DFT results

Compound & Space group & Case & Method & Remark & Result \\
\hline
Gd3CoAlS7 & P63 & neutral S vacancy (site 3 of 3), 24-atom cell & EV93 & - & net spin magnetization integrated over the cell 44 μ_B; maximum site-projected spin moment 6.743 μ_B \\
monoclinic ordered Rb$_{1.5}$K$_{0.5}$ZnGe & Pm & neutral $\mathrm{H_{i}}$ defect, 32-atom cell & vdW-DF2 & doubtful & net spin magnetization integrated over the cell 0.236 μ_B; maximum site-projected spin moment 0.009 μ_B \\
double perovskite Ca2MnWO6 & - & neutral W antisite on the Mn site (W_Mn), cell size N_atoms = 40 & r²SCAN+rVV10 & not the ground state & net spin magnetization integrated over the cell 17 μ_B; maximum site-projected spin moment 4.253 μ_B \\
triclinic Cs$_2$Li$_2$TiO$_4$ & P$\bar{1}$ & neutral $\mathrm{V_{Li}}$ defect (4-fold site), 36-atom cell & r²SCAN+D3(BJ)-ATM & - & net spin magnetization integrated over the cell 1 μ_B; maximum site-projected spin moment 0.214 μ_B \\
LiNbO3-type zinc metatitanate & - & $\mathrm{In_{Zn}}$ defect, 1 in 8 & SCAN+rVV10 & - & net spin magnetization integrated over the cell 1 μ_B; maximum site-projected spin moment 0.153 μ_B \\
tetragonal strontium orthostannate & P4$_2$/ncm & $\mathrm{Lu_{Sn}}$ defect, 1 in 4 & mBEEF & - & net spin magnetization integrated over the cell 1 μ_B; maximum site-projected spin moment 0.258 μ_B \\
CaPb2O2Cl2 & - & In substituting for Pb in a sheet, 1 in 10 & r2SCAN & - & net spin magnetization integrated over the cell 1 μ_B; maximum site-projected spin moment 0.158 μ_B \\
triclinic BaWN$_3$ & P1 & $\mathrm{C_{N}}$ defect (site 6 of 6), 16.7% C & optPBE-vdW & - & net spin magnetization integrated over the cell 0.926 μ_B; maximum site-projected spin moment 0.128 μ_B \\
rhombohedral ordered AlP$_{0.125}$As$_{0.875}$ & R3 & $\mathrm{Si_{P}}$ defect, 1 in 4 & PBEsol & doubtful: the k-mesh, or the interpolation on it, may be too coarse & net spin magnetization integrated over the cell 0.249 μ_B; maximum site-projected spin moment 0.038 μ_B \\
rhombohedral Ga$_7$P$_6$As & R3 & neutral $\mathrm{V_{Ga}}$ defect (site 1 of 3), 28-atom cell & r²SCAN+D3(BJ) & doubtful: the moment doesn't fit the electron count, so bands are partly filled on this k-mesh & net spin magnetization integrated over the cell 2.778 μ_B; maximum site-projected spin moment 0.341 μ_B \\
rhombohedral Ba$_2$LaTaO$_6$ & R$\bar{3}$ & $\mathrm{Cd_{La}}$ defect, 1 in 4 & PBEsol & doubtful & net spin magnetization integrated over the cell 1 μ_B \\
tetragonal cesium copper tribromide & I4/mmm & neutral $\mathrm{V_{Br}}$ defect (site 1 of 2), 30-atom cell & PBEsol & doubtful & net spin magnetization integrated over the cell 0.160 μ_B; maximum site-projected spin moment 0.045 μ_B \\
rhombohedral tellurium trioxide & R$\bar{3}$c & $\mathrm{Y_{Te}}$ defect, 1 in 8 & vdW-DF-cx & - & net spin magnetization integrated over the cell 3 μ_B; maximum site-projected spin moment 0.234 μ_B \\
Ag4HgGe2S7 & Cc & Pt substituting for Ag (site 4 of 4), 1 in 8 & r2SCAN & - & net spin magnetization integrated over the cell 1 μ_B; maximum site-projected spin moment 0.443 μ_B \\
monoclinic BaH$_2$O$_7$Br$_2$ & C2/c & neutral $\mathrm{V_{Br}}$ defect, 24-atom cell & PBEsol+SOC & - & net spin magnetization integrated over the cell 1 μ_B; maximum site-projected spin moment 0.345 μ_B; largest orbital moment magnitude on any atom 0.001 μ_B \\
cubic barium zirconate & - & $\mathrm{Gd_{Ba}}$ defect, 12.5% Gd & HSE06 & doubtful & net spin magnetization integrated over the cell 7.001 μ_B; maximum site-projected spin moment 6.973 μ_B \\